Computed values

Calculations on Ruddlesden-Popper Sr2SnO4 (stress-free, space group P42/ncm, the ideal Ruddlesden-Popper cell's axes a ≤ b, single domain at 0 K and fixed strain) with PBEsol yield a static dielectric tensor component εaa of 16.5, a static permittivity εb of 16.5 and a c-axis static dielectric constant of 11.7.
Calculations on GdScO3 in its perovskite form (stress-free, space group Pnma, pseudocubic axes a ≤ b ≤ c, single domain at 0 K and fixed strain) with LDA yield a static dielectric tensor component εaa of 25.9, a static permittivity εb of 23.0 and a c-axis static dielectric constant of 23.0.